| crystal | case | theory | remark | result |
|---|---|---|---|---|
| gaseous OsOCl4 | name: tetrachlorooxoosmium | binary-encounter-Bethe (BEB) theory on Hartree-Fock orbitals with an ωB97M-V threshold | not checked against measurements; its ionization threshold is unsure; Hartree-Fock's electronic state may differ from DFT's | total electron-impact ionization cross section at 12 eV 0.185 Å²; total electron-impact ionization cross section at 15 eV 1.51 Å²; total electron-impact ionization cross section at 20 eV 5.18 Å²; total electron-impact ionization cross section at 30 eV 10.7 Å²; total electron-impact ionization cross section at 50 eV 15.6 Å²; total electron-impact ionization cross section at 70 eV 16.7 Å² |
| adlayer of Me-amd on Si-terminated CoSi2(111) | 1.49 nm² cell, Me-amd: N,N'-dimethylacetamidinate | rev-vdW-DF2 | the surface itself rearranges; the thin slab's top layer has slid | work function at a coverage of 4.0 per nm² 1.71 eV; Bader net charge per adsorbed species (mean) at 4.0/nm² -0.96 e |
| TaSi₂(s) formation via TaF₅(g) + 13/4 SiH₄(g) → TaSi₂(s) + 5/4 SiF₄(g) + 13/2 H₂(g) | - | ωB97M-V with measured sublimation enthalpies and rev-vdW-DF2's formation energy of the solid | this method missed its lab check | ΔH(298 K) of reaction -3.45 eV |
| α-cristobalite SiO₂(101) terminated by 4.9 non-geminal single silanol groups per nm² | reaction O-H* + Cu(dmap)2 → O-Cu(dmap)* + Hdmap (first ligand exchange; dmap = 1-dimethylamino-2-propoxo), surface supercell of 1.63 nm² | r²SCAN+rVV10 | - | zero-point correction to E_a from the adsorbed state -0.07 eV; ZPE(TS) − ZPE(separated reactants) -0.09 eV; ZPE correction to the adsorption energy of the unreacted adsorbed state -0.02 eV; zero-point correction to ΔE_rxn, from the separated reactants to the separated products 0.03 eV |
| La-doped HfO2/SiO2 on Si(001) | Si atom (bonded to 4 O at 1.59 to 1.62 Å; 1.7 Å into the amorphous SiO2 from the Si/SiO2 interface at the channel's upper face) in a stack | PBEsol ΔSCF on HSE06 geometries | atoms' shifts narrowly missed their lab check; one small model of the interface; the frozen core made Si's shifts 12% too large in test molecules; includes this model's interface dipole | Si 2p binding energy shift relative to the average inside the Si layer 3.41 eV; initial-state contribution to the Si 2p core-level shift relative to the mean line inside the Si 1.54 eV; final-state part of the Si 2p CLS (vs. Si interior mean) 1.87 eV |
| layered hexagonal (held flat) Al0.67Sc0.33N with Ca on 2.08% of the cation sites and Hf on 2.08% of the cation sites | stress-free, one quasi-random Al30Sc16HfCaN48 cell | DFT-PBEsol | not checked against measurements | energy difference from the wurtzite phase, E − E_wurtzite 36.5 meV per formula unit |
| gas-phase dissociative ionization e⁻ + SnF4(py) → SnF3(py) + F⁺ + 2 e⁻ | py: pyridine | ωB97M-V//ωB97X-D3(BJ) | not checked against measurements | 0 K thermochemical threshold energy 22.22 eV |
| NH2 adsorbed on amorphous Si3N4 with 4.3 NH2 and 4.3 NH per nm² | molecularly adsorbed at 0.86 per nm² | HSE06-D3//r²SCAN+rVV10 | not checked against measurements; one small patch, and a learned potential made the glass; the surface is metastable, as it has a lower form; a bond of the surface opens | adsorption energy E_ads (negative = exothermic) -1.55 eV |
| atomic H overlayer on the Si-Ti co-terminated (0001) face of Ti₅Si₃ | A = 1.44 nm² | r²SCAN+rVV10//rev-vdW-DF2 | not checked against measurements; lies above a mixture of thinner and denser layers in rev-vdW-DF2; run without spin, with rev-vdW-DF2's change with spin added | mean energy of formation per adsorbate from H₂(g) at 8.3 per nm² -0.63 eV; mean energy of formation per adsorbate from H₂(g) at 12.5 per nm² -0.49 eV |
| amorphous Al₂O₃ film surface with an areal OH density of 7.2/nm² | reaction [C5H7O2]* + WCl5 → Cl* + [C5H7O2]WCl4* at a full inhibitor layer of acetylacetone (enol) (bound by Hacac + OH* → C5H7O2* + H2O; 3.6 per nm²), less one molecule per cell,, supercell area of 1.11 nm² | r²SCAN+rVV10 | not checked against measurements; a surface atom is drawn up, over an unknown barrier; includes a rearrangement of the surface; one patch of a glass that a learned potential made; the slab has a lower form | reaction energy from the separated reactants to the adsorbed products -1.39 eV |
| gas-phase reaction Sb(OH)3 → Sb(OH)2 + OH | - | a collision-limit estimate on ωB97M(2)//PBE0-D3(BJ) | not checked against measurements | maximum possible log10 k∞ at 200 °C, k∞ in s⁻¹ -24.2; maximum possible log10 k∞ at 300 °C, k∞ in s⁻¹ -16.9; maximum possible log10 k∞ at 400 °C, k∞ in s⁻¹ -11.8 |
| one Re atom on defect-free freestanding single-layer 1H-MoS₂ | - | HSE06+rVV10 on r²SCAN+rVV10 geometries | the same calculation in r2SCAN+rVV10 missed its lab check; a second code binds it more weakly; a lower state that displaces an atom of the sheet isn't counted | binding strength at the deepest site, measured from the isolated atom (positive if bound) 2.40 eV |